{"compound": "TiNiGe", "space_group": "P-62m, hexagonal", "system": "Zn dopant on a Ni site, dopant: Zn, 11.1%", "method": "HSE06", "remark": "doubtful: the average over energy may be far from the value at the Fermi level itself, and can even change the other way", "density of states N(E) averaged over approximately EF ± 0.4 eV [states/eV per atom]": 0.356}
{"compound": "Mg4Au2In (10-11) surface", "space_group": "R-3m, rhombohedral", "system": "thickness t = 11.9 Å", "method": "HSE06", "remark": "doubtful: it includes the strain energy of another functional's geometry", "surface energy σ [J m⁻²]": 0.83}
{"compound": "ordered Hf0.75Ti0.25Se2", "space_group": "P2/m, monoclinic", "system": "nanosheet, 2L", "method": "HSE06+D3", "cleavage energy Ecl [J m⁻²]": 0.27}
{"compound": "YScTa2O8", "space_group": "P2, monoclinic", "system": "neutral Ta vacancy (site 2 of 2), 24-atom simulation cell, with respect to the elemental phases", "method": "PBEsol", "E_form [eV]": 17.67}
{"compound": "L21 MnRh2Al (110) surface", "system": "thickness t = 8.4 Å", "method": "PET-OMat-S (machine-learned potential)", "surface energy σ [J m⁻²]": 1.98}
{"compound": "SrNbNO2", "space_group": "P4mm", "system": "Y substituting for Sr, 1 in 8", "method": "HSE06", "remark": "doubtful: it includes the strain energy of another functional's geometry", "energy of substitution [eV]": -0.14}
{"compound": "Cu2CdSiS2Se2", "space_group": "Fmm2, orthorhombic", "system": "I dopant on a Se site, substitution level 1/8", "method": "PBEsol", "calculated max. energy gap near EF [eV]": 0.621, "calculated HOMO-LUMO gap [eV]": 0.000}
{"compound": "HfNi2Si2", "space_group": "I4/mmm, tetragonal", "system": "Au dopant on a Hf site, substitution level 1/5", "method": "HSE12", "density of states N(E) averaged over approximately EF ± 0.4 eV [states/eV per atom]": 0.286}
{"compound": "Pt2CuGa (100) surface", "space_group": "I4/mmm, tetragonal", "system": "thickness t = 7.9 Å", "method": "PBEsol", "surface energy σ [J m⁻²]": 1.94}
{"compound": "BaPt3As (110) surface", "space_group": "Cmcm, orthorhombic", "system": "thickness t = 10.9 Å", "method": "HSE12s", "E_vac − EF [eV]": 3.41}
{"compound": "Al7P4As2Sb", "space_group": "R3m, rhombohedral", "system": "neutral P vacancy (site 3 of 4), simulation box of 56 atoms", "method": "B3LYP", "remark": "doubtful", "total spin magnetic moment of the cell [Bohr magnetons]": 0.500, "maximum spin magnetic moment on a single atom [Bohr magnetons]": 0.063}
{"compound": "Ga8AlInAs2P8", "space_group": "C2, monoclinic", "method": "GFN1-xTB (tight binding)", "average volume per atom [Å³ per atom]": 22.8}
{"compound": "YbScBi4O8I2", "space_group": "I4/mmm, tetragonal", "method": "PBEsol", "density of states N(E) averaged over approximately EF ± 0.4 eV [states/eV per atom]": 0.320, "energy of mixing ΔE_mix (reference states: YbBi2O4I and ScBi2O4I, both in space group P4/mmm) [meV per atom]": -10.01}
{"compound": "V8Mo (100) surface", "space_group": "I4/mmm, tetragonal", "system": "thickness t = 17.9 Å", "method": "HSE06", "remark": "doubtful: it includes the strain energy of another functional's geometry", "surface energy σ [J m⁻²]": 2.64}
{"compound": "CoPS", "space_group": "Pmn21", "system": "(010) surface, 8.7 Å film", "method": "HISS", "calculated band-gap energy [eV]": 0.00, "experiment": "bulk CoPS (pyrite-type derivative, tetragonal): band gap 0.4 eV (298 K)"}
{"compound": "TaSi2", "space_group": "P3212", "system": "Co substituting for Ta, 1 in 9", "method": "HSE06", "energy of substitution [eV]": 2.95}
{"compound": "MgLa2Cu4Si3", "space_group": "P-4m2, tetragonal", "system": "In dopant on a Mg site, substitution level 1/4", "method": "r2SCAN+SOC", "remark": "doubtful: it includes the strain energy of another functional's geometry", "energy of substitution [eV]": -0.37}
{"compound": "FeCoAl2", "system": "(110) film, about 8 Å thick, with Ni for the outermost Co", "method": "PBEsol", "total magnetic moment per atom [μ_B/atom]": 0.24}
{"compound": "HgZn3O4", "space_group": "Pmn21", "system": "Se substituting for O (site 2 of 3), 1 in 16", "method": "HSE06", "remark": "doubtful", "calculated max. energy gap near EF [eV]": 1.087}
{"compound": "RuPt3", "system": "(110) film, about 10 Å thick ({100} on the underlying cubic axes), with Au for the outermost Pt", "method": "HSE06", "remark": "doubtful", "E_vac − EF [eV]": 4.96}
{"compound": "ScHfIrCo", "space_group": "F-43m, cubic", "method": "PBEsol", "remark": "doubtful: the run may have ended in a false, metastable or unconverged electronic or spin state", "total magnetic moment per atom [μ_B/atom]": 0.00}
{"compound": "Ru2AlSi", "space_group": "P4/mmm", "system": "Cu substituting for Ru, 1 in 16", "method": "HSE06", "density of states N(E) averaged over approximately EF ± 0.4 eV [states/eV per atom]": 0.177}
{"compound": "ScPO3", "space_group": "R3m, rhombohedral", "method": "SOGGA11", "remark": "doubtful", "effective mass of electrons [mₑ]": 4.50}
{"compound": "Ti3MoC3 (001) surface", "space_group": "Cmcm, orthorhombic", "system": "thickness t = 6.4 Å", "method": "r2SCAN+SOC", "remark": "doubtful: it includes the strain energy of another functional's geometry", "surface energy σ [J m⁻²]": 1.88}